{"compound": "orthorhombic LiMgP", "space_group": "Pnma, #62", "method": "DFT-r2SCAN", "hole mass along the b-axis [m_e]": 0.57, "mh* along c [m_e]": 0.79, "mh* along a [m_e]": 1.2}